Simulation summary

Task: estimate the r²SCAN result for Mg substituting for Zn (Mg_Zn) in Ag₃Zn₂Al₆ [R3̄m] (1 of 8 replaced).
Answer: average DOS within approximately ±0.4 eV of the Fermi level 0.312 states/eV per atom

Q: What does HSE give for Sb substituting for Te (Sb_Te) in Sc₂GeTe [R3̄m] (1 of 7 replaced)?
A: The average DOS within approximately ±0.4 eV of the Fermi level is 0.170 states/eV per atom.

Q: What does r2SCAN+rVV10 give for a neutral Ir-on-Ni antisite defect (Ir_Ni) in W₂Ir₉Ni [P4/mmm] (48 atoms/cell)?
A: The average DOS within approximately ±0.4 eV of the Fermi level is 0.682 states/eV per atom.

Q: What does r²SCAN give for Sn substituting for Ga (Sn_Ga) (site 2 of 3) in Y₂PdAu₃Ga₄ [C222] (1 of 12 replaced)?
A: The average DOS within approximately ±0.4 eV of the Fermi level is 0.439 states/eV per atom.

Task: estimate the MS0 result for Nb substituting for Ta (Nb_Ta) in Zr₂TaMoC₄ [P1] (1 of 4 replaced) (remark: doubtful: the cells may differ in a second way, such as a distortion that only some of them made, so their differences needn't come from the stated change).
Answer: average DOS within approximately ±0.4 eV of the Fermi level 0.320 states/eV per atom

Task: estimate the DFT-LDA result for Au3SnSb2 [I4/mmm].
Answer: average DOS within approximately ±0.4 eV of the Fermi level 0.427 states/eV per atom

Task: estimate the HSE result for Br substituting for Se (site 2 of 2) in La8GeSe4S3 [R-3m] (12.5% Br).
Answer: average DOS within approximately ±0.4 eV of the Fermi level 0.368 states/eV per atom

Task: estimate the GGA-PBEsol result for Ag₂InGa₂Sn₃ [C222].
Answer: average DOS within approximately ±0.4 eV of the Fermi level 0.390 states/eV per atom